First-principles data

With r2SCAN+rVV10 with PBEsol's Born charges and ε∞, we obtain for perovskite-type SrTiO$_3$ co-doped on the Ti sublattice with 1 Zn and 2 Ta per 8 formula units (lowest-energy configuration found, zero stress, space group P1, pseudocubic axes a ≤ b ≤ c, single-domain response at 0 K and constant strain) (remark: this method missed its lab check; a very soft mode makes the permittivity uncertain along one axis; the cell is polar, so this may be a frozen ferroelectric's response; its symmetry isn't settled; omits the quantum motion that keeps real SrTiO3 non-polar) a smallest eigenvalue of the static dielectric tensor of 61.5, a middle principal value of the diagonalised static permittivity tensor of 180 and a largest principal static dielectric constant of 189.